Simulation summary

Al₂SiS [I4̄2d], +2% [100] uniaxial strain | PET-MAD-S 1.6 (machine-learned potential) | lattice thermal conductivity (κxx + κyy + κzz)/3 at 300 K 24.79 W/m·K | lattice thermal conductivity κ⊥ (normal to c) at 300 K 25.47 W/m·K | phonon thermal conductivity along the c-axis at 300 K 23.43 W/m·K | average κL at 300 K (isotopically pure) 24.98 W/m·K
MgAl₂TiO₆ [R3], -2.4% [0001] uniaxial strain | rigid-ion Morse (force field) | atomic volume 9.3 Å³/atom
MgGa₂TiO₆ [R3] | BEEF-vdW | atomic volume 10.4 Å³/atom
SrCuBi [I4₁md] | PET-OMat-S (machine-learned potential) | elastic stiffness c44 18.46 GPa | Poisson's ratio (Hill) 0.275 | aggregate compressional wave velocity VP 3.093 km s⁻¹ | vt (polycrystal) 1.724 km s⁻¹ | Debye temperature (elastic) 186.9 K
Cs2Al2As2S [C2/m], at 8 GPa | B3LYP (remark: without LO-TO splitting) | highest-frequency Γ mode without LO–TO splitting 477 cm-1
WRuPtNi [I4̄m2] | DFT-HSE06 | formation enthalpy -0.15 eV per atom
Na3UO4 [I4/mmm] | DFT-r2SCAN | net spin moment 0.12 μB/atom
Al₂CO [P4̄m2], +4.5% biaxial strain in (001), no Poisson relaxation | revM11 | calculated Eg (direct) 7.827 eV